DFT results

We ran r2SCAN on LiMgGe (space group F$\bar{4}$3m) and found that its density is 2.79 g/cm³, its energy above competing phases is 156 meV/atom, its cohesive energy is 2.60 eV/atom and its states at Fermi level is 0.55 per eV per atom.

When LiTlSe (space group P4/nmm) is calculated with r2SCAN+rVV10, the density is 6.81 g/cm³ and the cohesive energy is 3.12 eV/atom.

We ran rev-vdW-DF2 on Tl$_2$HgSe$_2$ (space group Pbam) and found that its density is 8.32 g/cm³ and its energy above competing phases is 28 meV/atom.

When Zr2Co3Ge4 (space group Cmce) is calculated with r2SCAN, the density is 8.28 g/cm³, the energy above competing phases is 20 meV/atom, the cohesive energy is 5.04 eV/atom and the states at Fermi level is 0.54 per eV per atom.

When Hf$_2$MoGe$_2$ (space group P4/mbm) is calculated with r2SCAN, the density is 11.45 g/cm³, the energy above competing phases is -2 meV/atom, the cohesive energy is 5.89 eV/atom and the states at Fermi level is 0.269 per eV per atom.

We ran r2SCAN on ordered NaIn$_{0.5}$Al$_{0.5}$Te$_2$ (space group I$\bar{4}$) and found that its density is 4.02 g/cm³, its energy above competing phases is -1 meV/atom and its cohesive energy is 2.95 eV/atom.

When Hg$_3$GeI$_2$ (space group Cmce) is calculated with r2SCAN+rVV10, the density is 7.13 g/cm³, the energy above competing phases is 52 meV/atom and the cohesive energy is 1.68 eV/atom.

We ran r2SCAN on TaCo3Ga2 (space group P-3m1) and found that its density is 11.00 g/cm³, its energy above competing phases is 34 meV/atom, its cohesive energy is 4.91 eV/atom and its states at Fermi level is 0.22 per eV per atom.

We ran r2SCAN on LiCa$_2$CuN$_2$ (space group P4$_2$/mnm) and found that its density is 3.25 g/cm³, its energy above competing phases is -43 meV/atom and its cohesive energy is 3.96 eV/atom.

We ran r2SCAN on Ra4Hf3TiO12 (space group P4/mmm) and found that its density is 9.55 g/cm³, its energy above competing phases is 13 meV/atom and its cohesive energy is 6.67 eV/atom.

When Zr$_4$RuPd (space group P4/mmm) is calculated with r2SCAN, the density is 8.11 g/cm³, the energy above competing phases is 22 meV/atom, the cohesive energy is 5.99 eV/atom and the states at Fermi level is 0.83 per eV per atom.

When HfTe (space group P4/nmm) is calculated with r2SCAN, the density is 9.85 g/cm³, the energy above competing phases is 27 meV/atom, the cohesive energy is 5.10 eV/atom and the states at Fermi level is 0.60 per eV per atom.

When In$_3$AsP$_2$ (space group Cc) is calculated with r2SCAN+rVV10, the density is 5.06 g/cm³, the energy above competing phases is 2 meV/atom and the cohesive energy is 3.37 eV/atom.

When HgInAsSe (space group R3m) is calculated with r2SCAN, the density is 6.72 g/cm³, the energy above competing phases is 11 meV/atom, the cohesive energy is 2.41 eV/atom and the states at Fermi level is 0.00 per eV per atom.

We ran r2SCAN on Ba$_3$Lu$_4$O$_9$ (space group R3) and found that its density is 8.00 g/cm³, its energy above competing phases is -8 meV/atom and its cohesive energy is 6.51 eV/atom.

We ran r2SCAN on Nb5Se4 (space group I4/m) and found that its density is 7.60 g/cm³, its energy above competing phases is 12 meV/atom, its cohesive energy is 5.50 eV/atom and its states at Fermi level is 0.53 per eV per atom.